Simulation summary

Crystal & Method & Result \\
\hline
Σ5 (210) symmetric tilt grain boundary in copper & r2SCAN (CP2K, on a learned potential's structure, transmission mesh ang: 130) & RA 0.143 fΩ m² \\
Cu Σ11(113) GB in a 2× supercell with a loose-site vacancy and S substituting for Cu at the tight site & r²SCAN & segregation energy normalized by the number of defects -0.399 eV; grain boundary energy 0.642 J m⁻²; excess volume 1.19 Å; RA 0.879 fΩ m² \\
a Σ11(332) grain boundary in Cu with O in hole 1 and S for its tight atom & r2SCAN (our DFT code, on a learned potential's structure, mesh ang: 32) & segregation energy normalized by the number of defects -0.51 eV \\
O-covered Sc(0001) under a strain of +3% & r2SCAN (VASP, four layers) & O adsorption energy at 1/4 ML coverage -6.86 eV; differential O adsorption energy from 1/4 to 1/2 ML -6.75 eV \\
Sn_Si at the a-Ti$_{0.50}$Si$_{0.50}$/Si contact (sample 7, plane 1, site 3, neighbours: 4 Ti, 2 Si) & HSE06 with spin–orbit coupling & E$_{seg}$ (bulk → site) -0.01 eV; electron barrier height shift -0.016 eV \\
Se in a void of the film (site 2, with 2 Ti and 6 Si as neighbours) at a contact of amorphous Ti0.50Si0.50 on Si, sample 1 & r2SCAN (VASP, relaxed, force limit: 0.01) & E$_{seg}$ (bulk → site) -1.83 eV; electron barrier height shift 0.056 eV; dopant-induced volume change 13.1 Å^3 \\
B-for-Si substitution at plane 4, site 2 (4-fold coordinated by Si) in a-Ti$_{0.50}$Si$_{0.50}$-on-Si contact sample 10 & r2SCAN (our DFT code, on VASP's structure) & E$_{seg}$ (bulk → site) -0.31 eV; electron barrier height shift 0.790 eV \\
Pb jump along Si(0)–Ge–O with Ge substituted for Si(III) at the SiO$_{2}$/Si(001) interface (model A, entry 1, r(Si–Si) = 2.39 Å, θ(Si–O–Si) = 118°, strain ε = +2.5%) & PET-MAD (a learned potential) & E$_{f}$ (relative to the atom in c-Si) 2.42 eV; net energy change on hopping -1.10 eV \\
P_Si at the a-Ti$_{0.50}$Si$_{0.50}$/Si contact (sample 11, plane 1, site 3, neighbours: 6 Ti, 2 Si) & r2SCAN (VASP, relaxed, k points: 4) & E$_{seg}$ (bulk → site) -0.96 eV; electron barrier height shift -0.029 eV; dopant-induced volume change 1.04 Å^3 \\
oxygen on a monolayer of Ru on Os on Ru(0001) & the mean of r2SCAN and BEEF-vdW & O adsorption energy at 1/4 ML coverage -2.78 eV; differential O adsorption energy from 1/4 to 1/2 ML -2.21 eV; incremental adsorption energy of O from 1/2 to 1 ML coverage -1.60 eV; adsorption-induced work-function shift ΔΦ at θ = 1/4 ML 0.24 eV; perpendicular O vibrational frequency at 1/4 ML 487 cm-1; swap energy of the two topmost layers of the oxygen-covered surface 0.17 eV atom⁻¹ \\
phosphorus impurity replacing the silicon atom at site 1 (surrounded by 4 Si) in atomic layer 4 of sample 3 of an amorphous Ni$_{0.50}$(Si,Ge)0.50 contact to Si$_{0.5}$Ge$_{0.5}$ & HSE06 (VASP, unrelaxed, k points: 2) & E$_{seg}$ (bulk → site) -0.62 eV; electron barrier height shift -0.653 eV \\
chemisorbed O on 1 ML Re/Os(0001) strained by +2% & r2SCAN (our DFT code, free layers: 2, k points: 12, layers: 4) & O adsorption energy at 1/4 ML coverage -3.87 eV \\
Ge hopping along Si²⁺-O-Si⁴⁺ at a Si(110)/SiO2 interface, model D (across 26: Si-O-Si 156°) & HSE06 & E$_{f}$ (relative to the atom in c-Si) 3.33 eV \\
a Σ19(331) grain boundary in Cu with O in hole 1 & r²SCAN & excess volume 0.434 Å; RA 0.776 fΩ m² \\
H$_{3}$CH$_{2}$Si–OH bond insertion by GaH & CCSD(T) at the basis limit & binding energy (BE) of the intermediate complex 29.17 kJ/mol; insertion barrier height 75.98 kJ/mol; ΔE$_{rxn}$ -45.03 kJ/mol \\
oxygen adlayer formed by exposing Mo(110) to 1000 langmuirs of O$_{2}$ at 300 K & kinetic Monte Carlo on the mean of r2SCAN and BEEF-vdW & surface coverage of O atoms 1 ML \\